Simulation summary

[LAK on r2SCAN geometries] In-Ga-O in the amorphous phase (In:Ga at. ratio 3:1), O atom (bonded to 4 In; to 5 In without the defect; 2.83 Å from the defect) at an O vacancy (charge 0; the missing O was bonded to 3 In and 1 Ga; nearest metals Ga at 1.6 Å, In at 2.0 Å, In at 2.3 Å, In at 2.7 Å and Ga at 3.4 Å) (remark: such values missed their lab check; a learned potential made the glass; it may ionize in a larger cell): ¹⁷O QCC (C_Q) = -1.82 MHz
[r2SCAN] amorphous Ga2O3, O atom (bonded to 3 Ga at 1.85 to 2.09 Å), defect-free, quenched sample 6 (remark: such values missed their lab check; a learned potential made the glass): ¹⁷O QCC (C_Q) = 5.95 MHz, asymmetry parameter of the nuclear quadrupole interaction = 0.28